First-principles data

Ni3 Pd3 Ti2 in C222 was studied in LAK, where its electronic density of states near the Fermi level (within about 0.4 eV) equals 0.868 states/eV per atom.